[r2SCAN+rVV10] α-cristobalite SiO2(101) with a single-silanol density of 4.9 nm⁻², band of the O-H stretch of weakly hydrogen-bonded OH bonded to Si (the higher in wavenumber of 2 such; 2 modes per cell) at the reacting site before the step O-SiMe3* + BCl3 → O-BCl2* + SiMe3Cl (earlier: SiMe3(NMe2) binds at O-H and loses NMe2 as HNMe2), 1.6 nm² cell: mean length of the stretching bonds = 0.965 Å, Cartesian force constant between the bond's two atoms (along the bond) = 48.6 eV/Å², hydrogen-bond length from H to O = 2.42 Å